Relaxed structures from a DFT study of the C vacancy at the 30° Shockley partial in C (Fd-3m)

They can include metastable forms and reference structures, such as a clean host or a free molecule. Learned potentials proposed many of the starting structures, and made any amorphous part.

The defect in the dipole's cell (C575, charge +1, net moment 1 μB), relaxed in r2SCAN:
575
Lattice="13.4648 -12.3769 0.6472 12.7765 12.3769 -0.4994 0 0 10.0687" pbc="T T T"
C 7.856 5.921 -0.177
C 10.813 3.853 -0.057
C 16.621 4.38 -0.074
C 12.256 5.91 -0.055
C 16.611 5.911 -0.086
C 9.326 6.434 -0.113
C 13.71 6.421 -0.05
C 18.056 6.428 -0.13
C 9.338 7.99 -0.096
C 9.402 1.783 -0.023
C 13.776 1.8 0.015
C 10.849 2.31 -0.016
C 15.212 2.319 -0.007
C 15.181 3.859 -0.042
C 12.267 4.368 -0.044
C 13.718 7.961 -0.037
C 10.814 8.49 -0.047
C 15.169 8.47 -0.045
C 10.853 10.033 0.002
C 15.191 10.009 -0.01
C 12.326 10.546 0.027
C 8.116 -0.292 0.134
C 12.399 -0.262 0.087
C 9.509 0.237 0.077
C 13.834 0.256 0.07
C 8.142 -1.854 0.206
C 16.841 -1.785 0.181
C 18.381 -4.358 0.311
C 6.736 -3.943 0.311
C 6.734 -2.456 0.302
C 5.28 -4.431 0.372
C 19.853 -3.827 0.381
C 19.855 -2.249 0.371
C 3.85 -1.861 0.466
C 21.373 -1.766 0.601
C 3.883 -0.282 0.558
C 2.502 0.25 0.62
C 2.627 1.815 0.74
C 25.871 -0.264 0.752
C 24.447 0.27 0.789
C 4.128 2.317 0.803
C 21.49 -0.216 0.855
C 4.16 3.864 0.864
C 21.665 2.388 0.992
C 21.682 3.912 1.008
C 5.643 4.359 0.978
C 7.12 6.447 1.044
C 20.228 1.903 1.123
C 8.607 3.844 1.139
C 18.785 4.412 1.115
C 18.782 5.932 1.107
C 6.025 -0.437 1.201
C 7.182 1.745 1.155
C 8.638 2.295 1.188
C 17.371 2.342 1.213
C 13.003 3.854 1.226
C 17.349 3.879 1.176
C 10.07 4.367 1.178
C 14.449 4.37 1.216
C 10.061 5.915 1.166
C 14.437 5.908 1.205
C 11.526 6.426 1.197
C 15.885 6.421 1.185
C 11.537 7.97 1.214
C 15.888 7.953 1.193
C 13 8.48 1.231
C 14.572 -0.257 1.343
C 18.883 -0.211 1.339
C 11.659 0.252 1.336
C 15.999 0.268 1.323
C 11.594 1.795 1.269
C 15.945 1.812 1.258
C 13.037 2.313 1.261
C 13.034 10.023 1.272
C 14.491 10.536 1.275
C 11.746 -10.542 1.38
C 13.204 -10.028 1.382
C 13.238 -8.485 1.427
C 14.702 -7.974 1.445
C 13.235 -3.859 1.443
C 13.2 -2.318 1.411
C 10.289 -1.815 1.419
C 14.642 -1.8 1.406
C 10.228 -0.271 1.362
C 7.346 0.203 1.352
C 10.35 -7.959 1.469
C 10.354 -6.427 1.48
C 14.713 -6.43 1.466
C 11.801 -5.913 1.46
C 16.177 -5.919 1.498
C 11.788 -4.375 1.452
C 16.168 -4.371 1.489
C 8.887 -3.882 1.496
C 17.631 -3.849 1.53
C 8.861 -2.345 1.465
C 17.598 -2.302 1.487
C 6.008 -1.91 1.549
C 19.054 -1.751 1.521
C 20.205 0.432 1.468
C 19.118 -6.45 1.62
C 7.456 -5.936 1.56
C 7.45 -4.416 1.556
C 20.595 -4.363 1.687
C 4.557 -3.918 1.656
C 4.571 -2.394 1.67
C 22.078 -3.867 1.795
C 4.735 0.213 1.793
C 22.111 -2.321 1.853
C 23.612 -1.819 1.913
C 1.781 -0.272 1.858
C 0.363 0.259 1.893
C 23.736 -0.255 2.026
C 22.354 0.279 2.086
C 4.863 1.765 2.058
C 22.39 1.856 2.191
C 6.385 2.247 2.304
C 6.384 3.824 2.287
C 20.959 4.425 2.291
C 7.856 5.92 2.341
C 19.503 2.452 2.365
C 19.503 3.938 2.356
C 7.858 4.355 2.357
C 16.622 4.382 2.445
C 16.611 5.914 2.432
C 9.327 6.432 2.406
C 18.056 6.432 2.389
C 9.341 7.984 2.422
C 18.119 0.287 2.55
C 9.394 1.782 2.498
C 13.778 1.801 2.534
C 18.096 1.849 2.469
C 10.846 2.309 2.503
C 15.213 2.321 2.512
C 10.811 3.852 2.462
C 15.182 3.86 2.477
C 12.267 4.368 2.474
C 12.256 5.91 2.463
C 13.711 6.422 2.468
C 13.72 7.963 2.48
C 10.816 8.487 2.472
C 15.174 8.472 2.472
C 10.855 10.031 2.52
C 15.204 10.014 2.506
C 12.326 10.545 2.547
C 13.912 -10.551 2.627
C 12.405 -0.261 2.606
C 16.727 -0.243 2.603
C 9.469 0.24 2.608
C 13.836 0.257 2.589
C 11.048 -10.014 2.666
C 15.385 -10.036 2.653
C 11.071 -8.475 2.706
C 15.423 -8.492 2.705
C 12.521 -7.966 2.697
C 12.529 -6.426 2.714
C 13.983 -5.914 2.719
C 9.618 -4.386 2.742
C 13.971 -4.373 2.712
C 11.058 -3.864 2.711
C 15.425 -3.857 2.725
C 11.026 -2.325 2.68
C 15.389 -2.316 2.689
C 8.119 -1.835 2.728
C 12.462 -1.804 2.658
C 16.835 -1.788 2.698
C 8.025 -0.301 2.662
C 16.899 -7.988 2.755
C 8.184 -6.436 2.794
C 16.911 -6.436 2.775
C 9.629 -5.917 2.751
C 18.383 -5.924 2.842
C 18.382 -4.361 2.827
C 6.716 -3.899 2.833
C 6.701 -2.354 2.824
C 5.277 -4.42 2.892
C 19.858 -3.832 2.895
C 19.862 -2.264 2.878
C 3.885 -1.86 2.981
C 21.4 -1.78 3.1
C 3.988 -0.302 3.063
C 2.548 0.245 3.121
C 20.272 0.43 3.182
C 25.872 -0.263 3.28
C 21.591 -0.225 3.302
C 24.458 0.268 3.312
C 2.638 1.81 3.252
C 4.133 2.309 3.316
C 4.163 3.861 3.378
C 20.258 1.906 3.537
C 21.681 2.397 3.485
C 21.689 3.916 3.517
C 5.644 4.358 3.494
C 18.786 4.417 3.636
C 18.782 5.933 3.631
C 7.121 6.446 3.562
C 7.16 1.738 3.683
C 8.631 2.29 3.708
C 17.375 2.342 3.731
C 8.603 3.841 3.658
C 13.004 3.854 3.744
C 17.351 3.879 3.697
C 10.068 4.365 3.697
C 14.45 4.37 3.735
C 10.061 5.914 3.684
C 14.437 5.907 3.723
C 11.526 6.425 3.716
C 15.884 6.42 3.704
C 11.537 7.969 3.731
C 15.887 7.951 3.713
C 13.001 8.479 3.749
C 18.969 -0.206 3.776
C 11.664 0.252 3.847
C 16.004 0.266 3.843
C 11.596 1.796 3.785
C 15.949 1.811 3.778
C 13.038 2.314 3.779
C 13.036 10.022 3.788
C 14.494 10.536 3.79
C 11.75 -10.541 3.898
C 13.206 -10.026 3.901
C 13.239 -8.483 3.945
C 13.202 -2.318 3.93
C 10.291 -1.815 3.931
C 14.644 -1.8 3.925
C 10.235 -0.27 3.871
C 14.577 -0.256 3.866
C 7.27 0.201 3.937
C 10.354 -7.955 3.984
C 14.702 -7.973 3.963
C 10.356 -6.425 3.996
C 14.713 -6.429 3.983
C 11.802 -5.911 3.978
C 16.178 -5.917 4.015
C 11.79 -4.374 3.97
C 16.171 -4.368 4.006
C 8.888 -3.882 4.007
C 13.236 -3.858 3.961
C 17.636 -3.845 4.046
C 8.863 -2.345 3.977
C 17.609 -2.294 3.999
C 19.08 -1.743 4.023
C 19.118 -6.451 4.137
C 7.457 -5.936 4.069
C 7.451 -4.417 4.063
C 20.596 -4.364 4.204
C 4.553 -3.922 4.18
C 4.561 -2.402 4.208
C 5.983 -1.907 4.16
C 22.078 -3.868 4.313
C 22.112 -2.322 4.366
C 23.608 -1.818 4.432
C 1.792 -0.273 4.368
C 4.657 0.219 4.377
C 0.372 0.259 4.402
C 5.969 -0.434 4.524
C 23.711 -0.253 4.55
C 22.296 0.289 4.59
C 4.842 1.775 4.588
C 22.371 1.852 4.701
C 6.378 2.259 4.824
C 6.381 3.828 4.805
C 20.963 4.417 4.804
C 19.536 2.373 4.863
C 19.522 3.9 4.862
C 7.857 4.357 4.875
C 7.856 5.921 4.858
C 9.326 6.433 4.924
C 18.056 6.427 4.908
C 9.339 7.987 4.94
C 18.212 0.298 5.05
C 9.402 1.784 5.012
C 18.124 1.832 4.979
C 10.849 2.311 5.02
C 15.216 2.319 5.03
C 10.813 3.853 4.979
C 15.183 3.858 4.995
C 12.267 4.368 4.992
C 16.623 4.378 4.963
C 12.256 5.91 4.981
C 16.612 5.91 4.951
C 13.71 6.421 4.986
C 13.718 7.961 4.999
C 10.815 8.489 4.99
C 15.169 8.47 4.99
C 10.853 10.032 5.036
C 15.191 10.009 5.026
C 13.915 -10.551 5.142
C 12.402 -0.262 5.125
C 16.776 -0.244 5.107
C 9.509 0.238 5.113
C 13.838 0.257 5.108
C 13.78 1.799 5.052
C 12.327 10.546 5.063
C 11.041 -10.017 5.182
C 15.388 -10.037 5.168
C 11.068 -8.477 5.222
C 15.425 -8.493 5.22
C 12.52 -7.967 5.215
C 12.529 -6.426 5.231
C 13.984 -5.913 5.236
C 13.973 -4.371 5.229
C 11.056 -3.864 5.229
C 15.429 -3.855 5.242
C 11.024 -2.324 5.197
C 15.397 -2.312 5.205
C 8.142 -1.854 5.241
C 12.461 -1.804 5.176
C 16.851 -1.785 5.212
C 8.116 -0.292 5.169
C 16.9 -7.99 5.271
C 8.183 -6.436 5.31
C 16.912 -6.436 5.292
C 9.628 -5.918 5.269
C 9.616 -4.386 5.26
C 18.383 -4.36 5.344
C 6.736 -3.943 5.347
C 6.734 -2.456 5.338
C 18.383 -5.924 5.359
C 5.281 -4.432 5.41
C 19.857 -3.829 5.412
C 19.862 -2.257 5.393
C 3.85 -1.861 5.502
C 21.386 -1.778 5.61
C 3.883 -0.282 5.594
C 2.501 0.25 5.656
C 25.874 -0.264 5.795
C 21.536 -0.231 5.81
C 24.452 0.269 5.824
C 2.627 1.815 5.775
C 4.128 2.317 5.838
C 4.16 3.864 5.899
C 21.677 2.387 6.009
C 21.686 3.909 6.036
C 5.643 4.36 6.013
C 20.261 0.421 6.12
C 20.258 1.882 6.104
C 18.794 4.394 6.149
C 18.786 5.923 6.146
C 7.12 6.449 6.081
C 6.025 -0.437 6.236
C 7.182 1.745 6.19
C 8.638 2.296 6.223
C 17.389 2.331 6.247
C 8.607 3.844 6.174
C 17.357 3.87 6.212
C 10.069 4.367 6.214
C 10.061 5.916 6.202
C 14.438 5.907 6.24
C 11.525 6.426 6.233
C 15.886 6.42 6.221
C 11.536 7.971 6.249
C 15.889 7.953 6.229
C 11.595 1.795 6.304
C 15.959 1.807 6.292
C 13.039 2.313 6.296
C 13.004 3.854 6.261
C 14.451 4.369 6.252
C 12.999 8.48 6.267
C 13.032 10.023 6.309
C 14.49 10.537 6.312
C 11.746 -10.542 6.413
C 13.204 -10.028 6.418
C 13.204 -2.317 6.446
C 14.649 -1.799 6.439
C 10.228 -0.272 6.397
C 14.59 -0.257 6.379
C 18.971 -0.217 6.371
C 7.346 0.202 6.386
C 11.66 0.252 6.371
C 16.032 0.268 6.355
C 13.239 -8.484 6.462
C 10.352 -7.959 6.501
C 14.702 -7.974 6.48
C 10.355 -6.427 6.513
C 14.714 -6.429 6.5
C 11.802 -5.913 6.494
C 16.179 -5.917 6.532
C 11.79 -4.375 6.487
C 16.171 -4.368 6.523
C 8.887 -3.884 6.531
C 13.237 -3.858 6.477
C 8.861 -2.346 6.5
C 17.611 -2.296 6.518
C 10.289 -1.816 6.454
C 7.457 -5.94 6.594
C 7.451 -4.419 6.591
C 17.637 -3.845 6.563
C 6.008 -1.91 6.584
C 19.081 -1.749 6.555
C 19.118 -6.449 6.655
C 20.593 -4.358 6.722
C 4.557 -3.919 6.691
C 4.572 -2.394 6.706
C 22.073 -3.861 6.832
C 4.735 0.213 6.827
C 22.103 -2.308 6.879
C 23.606 -1.813 6.948
C 1.78 -0.272 6.896
C 0.36 0.259 6.93
C 23.724 -0.255 7.065
C 22.298 0.293 7.116
C 4.863 1.765 7.093
C 22.375 1.855 7.223
C 6.385 2.248 7.338
C 6.384 3.825 7.321
C 20.961 4.41 7.325
C 19.53 2.36 7.413
C 19.518 3.908 7.392
C 7.858 4.356 7.392
C 7.855 5.922 7.375
C 9.325 6.435 7.441
C 18.059 6.427 7.423
C 9.394 1.782 7.532
C 18.115 1.832 7.509
C 10.846 2.308 7.537
C 15.219 2.317 7.545
C 10.811 3.852 7.496
C 15.185 3.858 7.51
C 12.267 4.367 7.508
C 16.626 4.377 7.478
C 12.255 5.91 7.497
C 16.613 5.91 7.466
C 13.711 6.422 7.502
C 9.336 7.992 7.457
C 13.72 7.963 7.515
C 10.811 8.491 7.507
C 15.174 8.472 7.506
C 15.204 10.014 7.54
C 12.408 -0.261 7.639
C 16.766 -0.247 7.641
C 9.469 0.24 7.643
C 13.843 0.256 7.621
C 18.227 0.295 7.615
C 13.782 1.799 7.567
C 10.846 10.035 7.556
C 12.32 10.547 7.582
C 13.91 -10.551 7.662
C 11.04 -10.017 7.702
C 15.384 -10.036 7.688
C 11.067 -8.477 7.74
C 15.423 -8.492 7.74
C 12.52 -7.967 7.732
C 12.528 -6.427 7.748
C 13.972 -4.372 7.746
C 11.058 -3.866 7.745
C 11.027 -2.326 7.714
C 15.393 -2.313 7.721
C 12.463 -1.805 7.692
C 16.849 -1.785 7.731
C 8.024 -0.301 7.696
C 16.899 -7.988 7.79
C 8.184 -6.442 7.828
C 16.912 -6.434 7.81
C 9.628 -5.922 7.786
C 13.984 -5.914 7.753
C 9.617 -4.389 7.777
C 15.429 -3.855 7.759
C 8.119 -1.836 7.762
C 18.383 -5.922 7.877
C 5.278 -4.423 7.926
C 18.382 -4.356 7.862
C 6.717 -3.901 7.867
C 19.856 -3.824 7.934
C 6.701 -2.355 7.858
C 19.852 -2.249 7.911
C 3.884 -1.86 8.015
C 21.376 -1.74 8.133
C 3.988 -0.302 8.098
C 2.548 0.245 8.155
C 25.861 -0.263 8.318
C 21.595 -0.226 8.317
C 2.638 1.81 8.286
C 24.433 0.269 8.35
C 4.133 2.309 8.35
C 4.163 3.861 8.412
C 21.659 2.36 8.531
C 5.644 4.358 8.528
C 20.238 1.951 8.63
C 21.678 3.914 8.557
C 7.12 6.449 8.597
C 7.16 1.738 8.716
C 8.631 2.29 8.742
C 8.603 3.841 8.692
C 17.354 3.872 8.73
C 10.068 4.365 8.73
C 18.792 4.397 8.67
C 10.06 5.915 8.718
C 18.785 5.925 8.662
C 11.525 6.425 8.749
C 15.884 6.419 8.737
C 15.887 7.951 8.746
C 11.596 1.795 8.818
C 15.952 1.809 8.811
C 13.039 2.313 8.811
C 17.381 2.334 8.767
C 13.004 3.854 8.777
C 14.45 4.369 8.767
C 14.437 5.907 8.756
C 11.536 7.97 8.765
C 13 8.48 8.782
C 13.034 10.022 8.822
C 14.493 10.537 8.824
C 11.739 -10.542 8.935
C 13.201 -10.027 8.937
C 10.235 -0.271 8.904
C 14.579 -0.258 8.895
C 18.853 -0.222 8.907
C 11.663 0.252 8.879
C 16.015 0.265 8.876
C 13.237 -8.484 8.98
C 10.35 -7.966 9.02
C 14.701 -7.973 8.998
C 10.352 -6.429 9.032
C 14.713 -6.428 9.017
C 11.801 -5.915 9.012
C 16.179 -5.916 9.05
C 11.788 -4.376 9.004
C 16.169 -4.365 9.04
C 8.887 -3.884 9.041
C 13.236 -3.859 8.995
C 8.863 -2.346 9.011
C 13.2 -2.318 8.963
C 17.593 -2.287 9.035
C 10.29 -1.816 8.965
C 14.645 -1.8 8.957
C 7.27 0.201 8.971
C 7.457 -5.941 9.103
C 7.451 -4.419 9.097
C 17.641 -3.841 9.082
C 19.113 -1.711 9.079
C 19.118 -6.45 9.171
C 20.592 -4.357 9.24
C 4.553 -3.922 9.213
C 4.562 -2.401 9.241
C 5.983 -1.907 9.194
C 22.069 -3.856 9.346
C 22.098 -2.297 9.412
C 1.79 -0.273 9.4
C 4.657 0.219 9.41
C 0.368 0.259 9.434
C 23.594 -1.812 9.471
C 5.969 -0.434 9.558
C 23.676 -0.253 9.585
C 22.197 0.307 9.642
C 4.842 1.775 9.622
C 22.35 1.852 9.752
C 6.381 3.828 9.839
C 20.959 4.413 9.844
C 6.378 2.259 9.858
C 19.531 2.336 9.925
C 19.519 3.903 9.906
C 7.857 4.357 9.909
C 18.106 1.833 10.025
C 18.188 0.292 10.116
C 13.913 -10.551 10.175
C 11.031 -10.022 10.221
C 15.387 -10.037 10.202
C 12.518 -7.969 10.249
C 11.023 -2.325 10.231
C 15.387 -2.314 10.239
C 12.46 -1.805 10.209
C 16.736 -0.247 10.155
C 11.063 -8.48 10.259
C 15.424 -8.493 10.254
C 16.899 -7.99 10.305
C 8.181 -6.436 10.346
C 12.527 -6.428 10.266
C 16.912 -6.436 10.326
C 9.627 -5.92 10.303
C 13.983 -5.915 10.27
C 9.615 -4.386 10.294
C 13.971 -4.373 10.263
C 11.056 -3.865 10.263
C 15.427 -3.856 10.277
C 18.382 -5.924 10.393
